Simulation summary

| Crystal | Symmetry | System | Method | Remark | Result |
|---|---|---|---|---|---|
| zinc-blende carborundum | - | substitutional P impurity at the Si site complexed with a C vacancy, 3C polytype, charge +2, spin 1/2, about C3v symmetry, nucleus: C with 4 Si at 1.88 to 1.89 Å, 4.68 Å from the atom with the most spin, mean of 3 alike | PBEsol on HSE06 geometries | - | A_iso(¹³C) 4.10 MHz; b(¹³C) (where A∥ = a + 2b) 1.53 MHz; spin density integrated over the atom's Voronoi cell 0.014 electrons |
| elemental silicon | - | Ga substitutional complexed with Ni at an interstitial site, charge -1, atom: Ni with 6 Si at 2.30 to 2.38 Å, part of the defect | r2SCAN ΔSCF | such values missed their lab check, which had only other elements; one k-point can split like atoms by about 0.3 eV | ΔE_B(Ni 2p) relative to Ni_i (q = 0) -0.40 eV; initial-state contribution to the Ni 2p core-level shift relative to interstitial Ni in charge state 0 -0.34 eV; final-state component of the Ni 2p CLS (vs. Ni_i with q = 0) -0.06 eV |
| bare monoclinic HfO2(-111) | - | N atom (bonded to 2 C and Sn; one of 2 alike) of intact adsorbed Sn(NMe2)4, coverage 0.76 per nm² | r2SCAN+rVV10 | - | d_N-C 1.44 Å; d_N-Sn 2.07 Å; vertical distance above the highest heavy atom of the adsorbate-free surface 2.7 Å |
| ordered Hf0.5Zr0.5O2 | Pc | substitutional Al impurity at the Zr site complexed with a substitutional Ta impurity at the Hf site, polar orthorhombic phase, Hf and Zr in alternate (001) planes, charge -1, spin 1/2, about C1 symmetry, nucleus: Al with 5 O at 1.82 to 2.06 Å, part of the defect, 3.86 Å from the atom with the most spin | DD-PBE0 on HSE06 geometries | - | ²⁷Al C_Q 6.86 MHz; spin density integrated over the atom's Voronoi cell 0.000 electrons |
| amorphous oxide with a metal composition of In:Ga:Zn = 2:3:1 | - | O atom (bonded to 2 In and 1 Ga; 3.54 Å from the defect) at an O vacancy holding one H (charge -1; as H on metal; the missing O was bonded to 1 In, 2 Ga and 1 Zn; nearest metals Zn at 1.6 Å, Ga at 2.0 Å, Ga at 2.1 Å, In at 2.5 Å and Ga at 2.9 Å) | LAK on r2SCAN geometries | such values missed their lab check; a learned potential made the glass; it may ionize in a larger cell; metals trap two of the electrons, and in HSE06 such forms are almost never as stable as charge +1 | C_Q (e²qQ/h) of ¹⁷O 4.66 MHz |
| unsupported 6-cation-layer (001) slab cleaved from ferroelectric o-ZrO2 (Pca21) | - | polar axis c, 1×2 cell, with 2 × (OH⁻ added on the positive face and H⁺ added on the negative face), doped with 1 N for O and 1 F for O per 53 Å² cell, dopants in the outermost cation layer at the polarization's positive face | one-shot HSE06 on r2SCAN+rVV10 orbitals and geometries | the same calculation in r2SCAN+rVV10 missed its lab check; includes a lasting rearrangement of the host | ΔE_seg referenced to the centre of the slab (negative favours segregation) -1.423 eV per N |
| Co | Fm-3m | Nb on Co's site | RPBE | this method missed its lab check | principal value of the isotropic elastic dipole tensor, P (positive = expansive) 7.2 eV |
| the gas-phase ion-pair formation e⁻ + Sn(NMe2)3 → Sn(NMe2)2⁻ + NMe2⁺ (rearranged) + e⁻ | - | - | PBE0-D3(BJ)//ωB97X-D3(BJ) | not checked against measurements | thermodynamic energy threshold E_thr at 0 K 6.19 eV |
| moly disilicide | I4/mmm | stoichiometric composition | r2SCAN + transition-state theory with r2SCAN vibrations | this method missed its lab check on diffusion in compounds; a lower path may exist; uses lower magnetic states in which it wasn't relaxed; may not be converged with the cell's size | activation energy for net-transport (non-tracer) diffusion of Mo along the c axis at 300 °C 8.91 eV; lg D of Mo parallel to c at 100 °C, mass-transport diffusivity rather than tracer diffusivity, D in cm² s⁻¹ -117.6; lg D of Mo parallel to c at 300 °C, mass-transport diffusivity rather than tracer diffusivity, D in cm² s⁻¹ -75.6; lg D of Mo parallel to c at 400 °C, mass-transport diffusivity rather than tracer diffusivity, D in cm² s⁻¹ -64.0; frequency factor D_0 for net transport of molybdenum along c, as distinct from tracer diffusion 500 cm²/s; activation volume for net-transport (non-tracer) diffusion of Mo along the c axis 1.66 atomic volumes |
| am-In2O3 | - | O atom (bonded to 4 In at 2.07 to 2.28 Å) (the higher in coupling of 2 such), non-defective cell, melt-quench realization 6 | HSE06 on r2SCAN geometries | such values missed their lab check; a learned potential made the glass | C_Q (e²qQ/h) of ¹⁷O 2.25 MHz |
| gas-phase protolysis Pt(CH3)CpF2 + HF → PtCpF3 + CH4 | - | - | r2SCAN-D4//ωB97X-D3(BJ) | the same calculation in ωB97M-V missed its lab check on transition metals' reaction enthalpies | ΔH_rxn at 298 K 42.9 kJ/mol |
| interstitial O near the interface of SiO2 on 4H-SiC(11-20) | - | 1.7 Å into the 4H-SiC from interface 2, bonded to 3 Si at charge +2, bonded to 1 C + 1 Si at charge -2 | HSE06 | one site in one model; a metastable level; includes a wider rearrangement of the stack; this method missed its lab check | (-1/-2) charge transition level above the VBM of 4H-SiC 2.96 eV; -1/-2 defect level measured down from the conduction-band bottom of 4H-SiC 0.17 eV; (-1/-2) charge transition level above the VBM of amorphous SiO2 5.08 eV; E_c − E(-1/-2), amorphous SiO2 2.40 eV |
| the reaction Ni(tmeda)Cl2* + AlH(CH3)2* → Ni(tmeda)Cl* + AlH(CH3)2Cl* on Al-terminated Ni2Al3(10-11) | - | tmeda: tetramethylethylenediamine | r2SCAN+rVV10//rev-vdW-DF2 | this method puts whole depositions too far uphill | reaction energy at infinite separation of the adsorbed species -0.52 eV |
| aluminium nitride | - | substitutional Hf impurity at the Al site complexed with an Al vacancy, charge -1, spin 1/2, about C1 symmetry, nucleus: N with 4 Al at 1.88 to 1.90 Å, 2.89 Å from the atom with the most spin | r2SCAN on HSE06 geometries | in a test radical the isotropic part was over 25% off the all-electron value | ¹⁴N isotropic hyperfine coupling constant 4.76 MHz; axial part b of the ¹⁴N hyperfine interaction (A∥ = a_iso + 2b) 2.07 MHz |
| β-Si3N4(0001) slab with 6.0 NH2 and 6.0 NH surface sites per nm² | - | reaction N-SiH2(NEt2)* + N2H4 → N-SiH2(NHNH2)* + HNEt2 (co-reactant's ligand exchange; following N-H* + SiH2(NEt2)2 → N-SiH2(NEt2)* + HNEt2; the grafted Si is bonded to one NH of the surface), in-plane supercell area of 1.50 nm² | transition-state theory on r2SCAN+rVV10 | this method missed its lab check on barriers | log10 of the reaction rate per free site (s⁻¹) from the gas phase at 1 Torr and 100 °C -11.3; log10 of the reaction rate per free site (s⁻¹) from the gas phase at 1 Torr and 200 °C -8.6; log10 of the reaction rate per free site (s⁻¹) from the gas phase at 1 Torr and 300 °C -6.7; log10 of the reaction rate per free site (s⁻¹) from the gas phase at 1 Torr and 400 °C -5.4; base-10 log of the elementary-step rate constant, in s⁻¹, from the adsorbed initial state at 100 °C -6.4; base-10 log of the elementary-step rate constant, in s⁻¹, from the adsorbed initial state at 200 °C -2.5 |
| zirconium(IV) silicate | I41/amd | substitutional P impurity at the Si site complexed with an O vacancy, defect charge of -3 | r²SCAN | - | Bader charge of one O atom 3.3 Å from the defect center -1.49 e; Bader charge of one Si atom 3.4 Å from the defect center 3.18 e; 2-atom average of the O net atomic charge (Bader) at 3.4 Å from the defect center -1.50 e; Bader charge of one O atom 3.5 Å from the defect center -1.52 e; Bader charge of one O atom 3.8 Å from the defect center -1.49 e; Bader charge of one O atom 3.9 Å from the defect center -1.50 e |
| gallium mononitride | - | substitutional Mn impurity at the Ga site, charge +1, spin 3/2, about Cs symmetry, nucleus: N with 1 Mn at 1.88 Å and 3 Ga at 2.00 to 2.01 Å, 1.88 Å from the atom with the most spin | r2SCAN on HSE06 geometries | in a test radical the isotropic part was over 25% off the all-electron value | ¹⁴N isotropic hyperfine coupling constant -2.13 MHz; axial part b of the ¹⁴N hyperfine interaction (A∥ = a_iso + 2b) -1.74 MHz |
| a-GaZnO (Ga:Zn = 1:2) | - | O atom (bonded to 1 Ga and 2 Zn; 2.85 Å from the defect) at interstitial H (charge -1; as a hydroxyl; nearest metals Ga at 2.3 Å, Zn at 2.4 Å, Ga at 2.6 Å, Ga at 2.7 Å and Zn at 2.8 Å) | HSE06 on r2SCAN geometries | such values missed their lab check; a learned potential made the glass; it may ionize in a larger cell; metals trap two of the electrons, and in HSE06 such forms are almost never as stable as charge +1 | C_Q (e²qQ/h) of ¹⁷O 4.71 MHz |
| fully strained Al0.25Ga0.75N on (0001) GaN | - | N vacancy (charge +1; 3.5 Å into the Al0.25Ga0.75N from the interface at the Ga face (0001) of GaN; nearest its centre are Ga at 2.0 Å, Ga at 2.0 Å and Ga at 2.0 Å) in a stack | PBEsol on HSE06 geometries | atoms' shifts narrowly missed their lab check; one small model of the interface; the alloy is an ordered stand-in | mean initial-state Ga 2p core-electron binding energy shift (ΔCEBE) induced by the defect on 3 atoms lying 2.0 Å from its centre 0.87 eV; initial-state Al 2p BE with the defect minus that without it, for one atom 2.1 Å from the defect center 1.09 eV; mean initial-state N 1s core-electron binding energy shift (ΔCEBE) induced by the defect on 3 atoms lying 3.1 Å from its centre 0.50 eV; mean initial-state N 1s core-electron binding energy shift (ΔCEBE) induced by the defect on 9 atoms lying 3.2 Å from its centre 0.45 eV; initial-state Al 2p BE with the defect minus that without it, for one atom 3.2 Å from the defect center 0.30 eV |
| Cu on Nb's site in amorphous NbN | - | mean over sites | r²SCAN | not checked against measurements; a learned potential made the glass; some hops differ from the host atom's; only 1 site gave a value; sites were chosen for an easy hop of the host's atom | energy gained on bringing a Nb vacancy from far away to a neighbouring site -0.09 eV |
| substitutional chlorine impurity (Cl_O) in amorphous In-Ga-Zn-O of composition In:Ga:Zn = 3:2:1 | - | on a fourfold-coordinated O site with Ga (1.88, 1.89 Å) and In (2.25, 2.29 Å) neighbors in the defect-free host | HISS | a learned potential made the glass; not checked against measurements; one site in one model; one of its charges may have a lower form; includes a lasting rearrangement of the glass | (+1/−1) level's depth below the conduction band minimum -0.29 eV |
| (101) surface of α-cristobalite SiO2 bearing 2.4 trimethylsiloxy and 2.4 OH groups per square nanometer | - | C atom (in a molecule with no bond to the surface; bonded to 3 H and C; one of 6 alike) of intact adsorbed W(NtBu)2(NMe2)2, coverage 0.61 × 10¹⁴ cm⁻² | PBEsol ΔSCF on r2SCAN+rVV10 geometries | not checked against measurements; one of several forms of this termination | core-level C 1s binding-energy shift (relative to C bonded to 3 H and C in gaseous W(NtBu)2(NMe2)2) -0.66 eV |
| bare Ir(111) surface | - | band of the symmetric Ir-N stretch of N bonded to two C and two Ir (mixed with the torsion of CH3 bonded to N; motion of the slab's own bonds; one mode per cell) at the reacting site after the step SiMe3* → SiMe2* + Me* (earlier: SiMe3(NMe2) dissociates at its bond to NMe2), in-plane cell area of 1.0 nm² | r2SCAN+rVV10 | such values missed their lab check in r2SCAN+rVV10; the product may have lower forms | harmonic vibrational frequency 313 cm-1; harmonic vibrational frequency upon H-to-D isotopic substitution 285 cm-1 |
| a free-standing (100) film of 6 cation layers cut from rutile (P42/mnm) SnO2 | - | 2×1 cell, with 1 × (3 O replaced by 2 N) on each face per 30 Å² cell | r2SCAN+rVV10 | not checked against measurements; the k-mesh can miss a band edge | ionisation potential averaged over the two faces 6.25 eV; electron affinity E_vac − E_C (avg. of both sides) 5.15 eV; theoretical E_gap (counting any surface states) 1.10 eV |